Simulation summary

Within DFT-LDA, Nb5Ir (Cmmm) is found to have a formation energy of -0.3 eV/atom.
Mg₂Sc₂MoWO₈ (C2/m, #12) (+0.75% uniaxial strain along [010]) was studied in r²SCAN+D3(BJ)-ATM (remark: not the ground state), where its net magnetic moment equals 0.0 μB/atom.
HfZrRuN₃ (P3m1, #156) was studied in mBEEF, where its density of states within about 0.2 eV of the Fermi level equals 0.325 states/eV per atom.
Within r²SCAN+D3(BJ), MgAg₄P₂ (P4₂/mnm, #136) is found to have a density of states within about 0.4 eV of the Fermi level of 0.105 states/eV per atom.